Calculated properties

When cubic double perovskite Ba$_{2}$LuOsO$_{6}$ is calculated with PBE, the E$_{f}$ is -2.5 eV/atom.
When B2 Cr1 Rh5 Sc2 (space group P4/mbm) is calculated with PBE, the magnetic moment per atom is 0.0 μB/atom.
We ran r2SCAN+rVV10 on Cl1 F3 Ti1 (space group P6$_{3}$/m) and found that its theoretical min. direct gap is 2.85 eV.
When Ag3 Ga2 Mg1 (space group P-3m1) is calculated with PBE, the theoretical density is 7.48 g/cc, the formation energy ΔE$_{cp}$ relative to the most competing phases is 24 meV per atom, the crystal binding energy relative to isolated atoms is 2.48 eV/atom and the density of states at the Fermi level is 0.28 per eV per atom.
When Cu1 Na1 S1 (space group P4/nmm) is calculated with r2SCAN+rVV10, the theoretical density is 4.03 g/cc, the formation energy ΔE$_{cp}$ relative to the most competing phases is 41 meV per atom and the crystal binding energy relative to isolated atoms is 3.54 eV/atom.
When Al7 Sc1 Ti2 (space group Cmmm) is calculated with r²SCAN, the G is 83 GPa and the Young modulus is 198 GPa.
When F6 P1 Rb1 (space group P6$_{3}$mc) is calculated with the Bethe-Salpeter equation (on r2SCAN's bands), the S$_{1}$ exciton binding energy (BSE) is 2.929 eV, the first bright exciton energy above S$_{1}$ is 1243 meV, the E(first non-dark singlet) − E(S$_{1}$) is 1243 meV, the total oscillator strength of the lowest bright exciton is 1.78 per nm³, the oscillator strength of the first bright exciton along its strongest polarization direction is 5.3 per nm³ and the exciton singlet–triplet splitting is 310.3 meV.
We ran r²SCAN on TlCuCoS2 (space group Cc) and found that its largest altermagnetic band splitting is 0.36 eV, its average altermagnetic (AM) splitting of opposite-spin bands is 0.077 eV and its stabilization energy of the best altermagnetic state over the best non-altermagnetic state is 34.6 meV per magnetic atom.
When Bi2 Co1 Fe1 O6 (space group P4mm) is calculated with HSE06, the V/N is 13 Å³/atom.
When Ca1 Lu2 O4 (space group Fd-3m) (gap: HSE06, wavelength: 589, thickness: 500) is calculated with r2SCAN with independent particles and HSE06's gap, at long wavelengths, the n(0) (IPA) is 1.86 and the independent-particle birefringence Δn in the long-wavelength limit is 0.000.
When Ga2 Mn1 (space group P4/mmm) is calculated with r²SCAN, the theoretical density is 6.72 g/cc, the formation energy ΔE$_{cp}$ relative to the most competing phases is 25 meV per atom, the crystal binding energy relative to isolated atoms is 3.13 eV/atom and the density of states at the Fermi level is 0.39 per eV per atom.
When Cs2 Po1 (space group Pnma) is calculated with optB86b-vdW, the theoretical density is 5.19 g/cc.